Calculated properties

Crystal & Symmetry & Method & Result & measured \\
\hline
RuPd3Al4 & Im-3m & GGA-PBEsol & mean linear thermal expansion coefficient at 300 K (full QHA, PBEsol) 12.2 ppm/°C; proportion of the expansion from γ > 0 modes offset by γ < 0 modes at 300 K in PBEsol 0.0 % & - \\
PaOs2 & I-42d & PBEsol, fully quasi-harmonic & mean linear thermal expansion coefficient at 300 K (full QHA, PBEsol) 7.8 ppm/°C & - \\
YbTe & Fm-3m & GGA-PBEsol & mean linear thermal expansion coefficient at 300 K (full QHA, PBEsol) 16.9 ppm/°C; proportion of the expansion from γ > 0 modes offset by γ < 0 modes at 300 K in PBEsol 0.0 % & - \\
orthorhombic PdGe & - & PBEsol, fully quasi-harmonic & mean linear thermal expansion coefficient at 300 K (full QHA, PBEsol) 12.8 ppm/°C & - \\
MoNiB2 & Pnma & GGA-PBEsol & mean linear thermal expansion coefficient at 300 K (full QHA, PBEsol) 6.8 ppm/°C; proportion of the expansion from γ > 0 modes offset by γ < 0 modes at 300 K in PBEsol 0.0 % & - \\
LaTcPO & P4/nmm & PBEsol, fully quasi-harmonic & mean linear thermal expansion coefficient at 300 K (full QHA, PBEsol) 6.7 ppm/°C & - \\
SrNi2P4 & Fddd & GGA-PBEsol & mean linear thermal expansion coefficient at 300 K (full QHA, PBEsol) 10.7 ppm/°C; proportion of the expansion from γ > 0 modes offset by γ < 0 modes at 300 K in PBEsol 0.0 % & - \\
MnP-type NiSi & Pnma & PBEsol, fully quasi-harmonic & mean linear thermal expansion coefficient at 300 K (full QHA, PBEsol) 9.7 ppm/°C & NiSi (Pnma): linear thermal expansion coefficient = 12 10⁻⁶/K (approximate average for polycrystalline thin film) \\